First-principles data

Q: What does r2SCAN+rVV10 give for triclinic (H2S)2(As4S4) [P-1, no. 2]?
A: The theoretical density is 2.80 g cm⁻³, the energy relative to the most stable decomposition products is 13 meV/atom and the atomization energy per atom is 3.02 eV/atom.